Calculated properties

Within B3LYP-D4/C-PCM, Si–C bond cleavage in the SiC or SiCO cluster model Si(OH)F2-CH2SiH3 by OH⁻ in aqueous solution (3 added explicit waters, c(etchant) = 1 mol/L, along the associative path) (remark: this method missed its lab check) is found to have a ΔG(lower → upper point) at T = 25 °C using the barrier-determining pair from ωB97M-V of 135.2 kJ/mol.
Within B3LYP-D4/C-PCM, Si nitride Si-N scission by HF (Si(NH2)2F-NHSiH3 cluster, aqueous phase) (4 added explicit waters, c(etchant) = 1 mol/L, along the associative path) (remark: this method missed its lab check; probably overstates the barrier, as another protonated group would leave first; ωB97M-V's Si-N barriers are far below those from measured etch rates) is found to have a ΔG(lower → upper point) at T = 25 °C using the barrier-determining pair from ωB97M-V of 57.2 kJ/mol.
Within B3LYP-D4/C-PCM, the aqueous cleavage of the Ga-O bond of Ga(OH)2(H2O)-OZn(OH)(H2O)2 (a cluster model of an oxide of In, Ga, Zn or Sn, such as IGZO or ITO) by F⁻ (3 additional explicit waters, etchant concentration 1 mol/L, via initial coordination of the entering group to the metal) (remark: this method missed its lab check; the metal has fewer neighbors than in many solids, so may react far more easily than its film; the metal may hold too few waters; ωB97M-V's barriers on metals are below measured ones; forms with a further bridge, which can be much lower, were left out) is found to have a ΔG(lower → upper point) at T = 25 °C using the barrier-determining pair from ωB97M-V of 25.7 kJ/mol.
Within B3LYP-D4/C-PCM, the aqueous cleavage of the B-O bond of [B(OH)3-OSiH3]⁻ (a cluster model of borosilicate glass) by water (3 further explicit waters, in pure water, dissociative path) (remark: this method missed its lab check) is found to have a ΔG(lower → upper point) at T = 25 °C using the barrier-determining pair from ωB97M-V of 32.1 kJ/mol.
Within B3LYP-D4/C-PCM, the cleavage of the Si–H bond in the Si(GeH3)3–H cluster model of SiGe by HF2⁻ in aqueous solution (3 added explicit waters, c(etchant) = 1 mol/L, along the associative path) (remark: this method missed its lab check) is found to have a ΔG(lower → upper point) at T = 25 °C using the barrier-determining pair from ωB97M-V of 108.1 kJ/mol.
Within B3LYP-D4/C-PCM, acid hydrolysis of the Si–O bond in the SiO2 cluster model SiF3-OSi(OH)2F by aqueous H3O⁺ (3 added explicit waters, c(etchant) = 1 mol/L, along the associative path) (remark: this method missed its lab check; probably too high, as the hydronium must stay beside the bond) is found to have a ΔG(lower → upper point) at T = 25 °C using the barrier-determining pair from ωB97M-V of 61.5 kJ/mol.
Si–O scission in SiH3-OH by HF(aq) (3 added explicit waters, c(etchant) = 1 mol/L, along the associative path) was studied in B3LYP-D4/C-PCM (remark: this method missed its lab check), where its ΔG(lower → upper point) at T = 25 °C using the barrier-determining pair from ωB97M-V equals 56.6 kJ/mol.
Within B3LYP-D4/C-PCM, Ge-Ge bond oxidation by aqueous peracetic acid (Ge cluster model GeF3-GeH3) (reactants plus 3 explicit H2O, etchant conc. 1 M, multistep oxidative route) (remark: this method missed its lab check; B3LYP-D4 and ωB97M-V disagree, so the saddle may be misplaced; ωB97M-V's barriers for Ge and SiGe are far above those from measured etch rates) is found to have a ΔG(lower → upper point) at T = 25 °C using the barrier-determining pair from ωB97M-V of 43.5 kJ/mol.
Within B3LYP-D4/C-PCM, the aqueous cleavage of the Si-O bond of Si(OH)2-O in the ring Si(OH)2O(SiH2O)3 (a cluster model of SiO2) by HF2⁻ (3 added explicit waters, c(etchant) = 1 mol/L, along the associative path) (remark: this method missed its lab check) is found to have a ΔG(lower → upper point) at T = 25 °C using the barrier-determining pair from ωB97M-V of 53.3 kJ/mol.
Within B3LYP-D4/C-PCM, Si-Ge bond oxidation in an aqueous medium with H2O2 as the oxidizing agent (SiGe represented by a Si(GeH3)3-GeH3 cluster) (reactants plus 3 explicit H2O, etchant conc. 1 M, multistep oxidative route) (remark: this method missed its lab check; ωB97M-V's barriers for Ge and SiGe are far above those from measured etch rates) is found to have a ΔG(lower → upper point) at T = 25 °C using the barrier-determining pair from ωB97M-V of 136.9 kJ/mol.
the aqueous cleavage of the Ge-O bond of GeH2(GeH3)-OH (a cluster model of germanium) by H2O2 (keeping its O-O bond) (3 added explicit waters, c(etchant) = 1 mol/L, along the associative path) was studied in B3LYP-D4/C-PCM (remark: this method missed its lab check), where its ΔG(lower → upper point) at T = 25 °C using the barrier-determining pair from ωB97M-V equals 93.0 kJ/mol.
Within B3LYP-D4/C-PCM, Si nitride Si-N scission by H3PO4 (Si(NHSiH3)2F-NHSiH3 cluster, aqueous phase) (3 added explicit waters, c(etchant) = 1 mol/L, along the associative path) (remark: this method missed its lab check; ωB97M-V's Si-N barriers are far below those from measured etch rates) is found to have a ΔG(lower → upper point) at T = 25 °C using the barrier-determining pair from ωB97M-V of 44.2 kJ/mol.
the NH3-promoted aqueous-phase hydrolysis of the Si-O linkage in the Si(OSiH3)(OH)2-OSiH3 cluster representing SiO2 (3 added explicit waters, c(etchant) = 1 mol/L, along the associative path) was studied in B3LYP-D4/C-PCM (remark: this method missed its lab check), where its ΔG(lower → upper point) at T = 25 °C using the barrier-determining pair from ωB97M-V equals 70.3 kJ/mol.
Within B3LYP-D4/C-PCM, the aqueous cleavage of the Si-N bond of SiF3-NHSiH3 (a cluster model of silicon nitride) by NH2OH (by its O) (3 added explicit waters, c(etchant) = 1 mol/L, along the associative path) (remark: this method missed its lab check; another path, with a much lower barrier, may be taken instead; ωB97M-V's Si-N barriers are far below those from measured etch rates) is found to have a ΔG(lower → upper point) at T = 25 °C using the barrier-determining pair from ωB97M-V of 40.8 kJ/mol.
Si nitride Si-N scission by HF (Si(OH)3-N(SiH3)2 cluster, aqueous phase) (3 added explicit waters, c(etchant) = 1 mol/L, along the associative path) was studied in B3LYP-D4/C-PCM (remark: this method missed its lab check; ωB97M-V's Si-N barriers are far below those from measured etch rates), where its ΔG(lower → upper point) at T = 25 °C using the barrier-determining pair from ωB97M-V equals 71.3 kJ/mol.
Within B3LYP-D4/C-PCM, the reaction of the F⁻ anion with GeH(OH)2–SiH3 (model compound for SiGe) that cleaves the Ge–Si linkage in water (3 added explicit waters, c(etchant) = 1 mol/L, along the associative path) (remark: this method missed its lab check; ωB97M-V's barriers for Ge and SiGe are far above those from measured etch rates) is found to have a ΔG(lower → upper point) at T = 25 °C using the barrier-determining pair from ωB97M-V of 153.3 kJ/mol.
the aqueous cleavage of the Nb-O bond of NbO(OH)2-ONbO(OH)2 (a cluster model of Nb2O5) by HF with H3O⁺ (3 further explicit waters, etchant at 1 mol/L, its parts already together, a path on which the metal first binds the new group) was studied in B3LYP-D4/C-PCM (remark: this method missed its lab check; the metal has fewer neighbors than in many solids, so may react far more easily than its film; the metal may hold too few waters; ωB97M-V's barriers on metals are below measured ones; forms with a further bridge, which can be much lower, were left out), where its ΔG(lower → upper point) at T = 25 °C using the barrier-determining pair from ωB97M-V equals 24.2 kJ/mol.
Within B3LYP-D4/C-PCM, NH2O⁻ attack on a Si(OSiH3)(OH)2-OSiH3 cluster representing SiO2 with Si–O bond rupture in aqueous medium (3 added explicit waters, c(etchant) = 1 mol/L, along the associative path) (remark: this method missed its lab check) is found to have a ΔG(lower → upper point) at T = 25 °C using the barrier-determining pair from ωB97M-V of 75.0 kJ/mol.
Within B3LYP-D4/C-PCM, Si-Sn bond oxidation in an aqueous medium with H2O2 as the oxidizing agent (SiGeSn represented by a SiH3-SnH3 cluster) (reactants plus 3 explicit H2O, etchant conc. 1 M, multistep oxidative route) (remark: this method missed its lab check) is found to have a ΔG(lower → upper point) at T = 25 °C using the barrier-determining pair from ωB97M-V of 100.8 kJ/mol.
Within B3LYP-D4/C-PCM, the aqueous oxidation of the Si-Si bond of Si(OH)-Si at a corner of a ten-atom cage cut from silicon and capped with H, as on a (111) face (a cluster model of silicon) by H2O2 (reactants plus 3 explicit H2O, etchant conc. 1 M, multistep oxidative route) (remark: this method missed its lab check) is found to have a ΔG(lower → upper point) at T = 25 °C using the barrier-determining pair from ωB97M-V of 92.5 kJ/mol.
the aqueous oxidation of the Si-Sn bond of SiH2(OH)-SnH3 (a cluster model of SiGeSn) by HO2⁻ (3 further explicit waters, etchant at 1 mol/L, multistep oxidation) was studied in B3LYP-D4/C-PCM (remark: this method missed its lab check), where its ΔG(lower → upper point) at T = 25 °C using the barrier-determining pair from ωB97M-V equals 23.5 kJ/mol.
the aqueous cleavage of the Sn-O bond of Sn(OH)3-OIn(OH)2(H2O) (a cluster model of an oxide of In, Ga, Zn or Sn, such as IGZO or ITO) by F⁻ (3 further explicit waters, etchant at 1 mol/L, a path on which the metal first binds the new group) was studied in B3LYP-D4/C-PCM (remark: this method missed its lab check; the metal has fewer neighbors than in many solids, so may react far more easily than its film; the metal may hold too few waters; ωB97M-V's barriers on metals are below measured ones; forms with a further bridge, which can be much lower, were left out), where its ΔG(lower → upper point) at T = 25 °C using the barrier-determining pair from ωB97M-V equals 39.4 kJ/mol.
the aqueous cleavage of the Si-N bond of Si(OSiH3)(NH2)2-NHSiH3 (a cluster model of silicon oxynitride) by water (3 further explicit waters, in pure water, associative path) was studied in B3LYP-D4/C-PCM (remark: this method missed its lab check; ωB97M-V's Si-N barriers are far below those from measured etch rates), where its ΔG(lower → upper point) at T = 25 °C using the barrier-determining pair from ωB97M-V equals 73.7 kJ/mol.
the aqueous oxidation of the Si-Si bond of SiF2-Si on an edge of a ten-atom cage cut from silicon and capped with H, as on a (100) face (a cluster model of silicon) by H2O2 (3 further explicit waters, etchant at 1 mol/L, multistep oxidation) was studied in B3LYP-D4/C-PCM (remark: this method missed its lab check), where its ΔG(lower → upper point) at T = 25 °C using the barrier-determining pair from ωB97M-V equals 59.0 kJ/mol.